{"compound": "Cu2S", "space_group": "P43212", "system": "-1% uniaxial strain along [110]", "method": "r2SCAN+D3(BJ)-ATM", "energy difference ΔE with respect to the unstrained lattice [meV per atom]": 0.341, "axial stress under uniaxial loading (tensile positive) [GPa]": -0.743}